{"formula": "CuBSSe", "sg": "I212121", "xc": "r2SCAN", "unit-cell parameter a [Å]": 5.032, "unit-cell parameter b [Å]": 5.237, "unit cell dimension c [Å]": 9.355}
{"formula": "Ca3MgO4", "sg": "Cmmm", "case": "Ga substituting for Mg, 1 in 4", "xc": "r2SCAN", "unit-cell parameter a [Å]": 6.620, "unit-cell parameter b [Å]": 9.378, "unit cell dimension c [Å]": 3.343, "⟨d_NN⟩ (dopant site, 6-fold coordination) [Å]": 2.428, "relative change in mean atomic volume [%]": 2.048}
{"formula": "Ta3WS6Se2", "sg": "Imm2", "case": "substitutional tellurium impurity at the selenium site, sublattice concentration 1/4", "xc": "r2SCAN+D3(BJ)", "unit-cell parameter a [Å]": 3.324, "unit-cell parameter b [Å]": 25.05, "unit cell dimension c [Å]": 5.763, "⟨d_NN⟩ (dopant site, 3-fold coordination) [Å]": 2.772, "relative change in mean atomic volume [%]": 2.317}
{"formula": "PdNi2", "sg": "P-3m1", "xc": "r2SCAN", "unit-cell parameter a [Å]": 2.612, "unit cell dimension c [Å]": 12.46, "crystal density [g/cm^3]": 10.09, "average nearest-neighbor distance [Å]": 2.499, "min. internuclear distance [Å]": 2.445}
{"formula": "Ga4B2As3Sb3", "sg": "P3m1", "case": "substitutional tin impurity at the gallium site (site 2 of 4), 8.33% Sn doping", "xc": "r2SCAN", "unit-cell parameter a [Å]": 4.028, "unit cell dimension c [Å]": 19.80, "⟨d_NN⟩ (dopant site, 4-fold coordination) [Å]": 2.692, "relative change in mean atomic volume [%]": 2.070}
{"formula": "Ba6PtNi", "sg": "P-31c", "xc": "r2SCAN", "unit-cell parameter a [Å]": 7.800, "unit cell dimension c [Å]": 14.89}
{"formula": "GdCuO2", "sg": "P63/mmc", "case": "In substituting for Gd, 1 in 8", "xc": "PBEsol", "unit-cell parameter a [Å]": 3.562, "unit cell dimension c [Å]": 11.26, "⟨d_NN⟩ (dopant site, 6-fold coordination) [Å]": 2.222, "relative change in mean atomic volume [%]": -1.394}
{"formula": "magnesium bismuth oxide (MgBi4O8)", "sg": "P-1", "xc": "r2SCAN", "unit-cell parameter a [Å]": 6.263, "unit-cell parameter b [Å]": 6.269, "unit cell dimension c [Å]": 6.454}
{"formula": "YSc2Ga3N6", "sg": "C2/m", "xc": "r2SCAN", "unit-cell parameter a [Å]": 5.464, "unit-cell parameter b [Å]": 9.589, "unit cell dimension c [Å]": 5.300}
{"formula": "strontium magnesium gold silicide (Sr2MgAu4Si3)", "sg": "P-4m2", "xc": "PBEsol", "unit-cell parameter a [Å]": 4.382, "unit cell dimension c [Å]": 10.49}
{"formula": "Bi2Pt2O7", "sg": "Fd-3m", "case": "Cd substituting for Bi, 1 in 8", "xc": "r2SCAN", "unit-cell parameter a [Å]": 10.38, "⟨d_NN⟩ (dopant site, 8-fold coordination) [Å]": 2.445, "relative change in mean atomic volume [%]": -1.367}
{"formula": "FePd9Ag2", "sg": "P4/mmm", "case": "Au substituting for Ag, 1 in 4", "xc": "r2SCAN", "unit-cell parameter a [Å]": 3.930, "unit cell dimension c [Å]": 11.74, "⟨d_NN⟩ (dopant site, 12-fold coordination) [Å]": 2.802, "relative change in mean atomic volume [%]": 0.092}
{"formula": "CaAg2Cu9 intermetallic", "sg": "C2/m", "xc": "r2SCAN", "unit-cell parameter a [Å]": 8.572, "unit-cell parameter b [Å]": 4.949, "unit cell dimension c [Å]": 8.426}
{"formula": "WCoGe2Si2", "sg": "P4/mmm", "case": "substitutional gallium impurity at the silicon site, 25% Ga doping", "xc": "r2SCAN", "unit-cell parameter a [Å]": 3.255, "unit cell dimension c [Å]": 7.705, "⟨d_NN⟩ (dopant site, 10-fold coordination) [Å]": 2.655, "relative change in mean atomic volume [%]": 1.233}
{"formula": "Hf5Ru3 intermetallic", "sg": "P4/mmm", "case": "substitutional iridium impurity at the ruthenium site (site 1 of 2), sublattice concentration 1/12", "xc": "r2SCAN", "unit-cell parameter a [Å]": 3.242, "unit cell dimension c [Å]": 13.71, "⟨d_NN⟩ (dopant site, 8-fold coordination) [Å]": 2.814, "relative change in mean atomic volume [%]": 0.103}
{"formula": "Y2RuNi intermetallic", "sg": "P4/mmm", "case": "substitutional calcium impurity at the yttrium site, sublattice concentration 1/16", "xc": "r2SCAN", "unit-cell parameter a [Å]": 3.404, "unit cell dimension c [Å]": 6.675, "⟨d_NN⟩ (dopant site, 8-fold coordination) [Å]": 2.986, "relative change in mean atomic volume [%]": -0.075}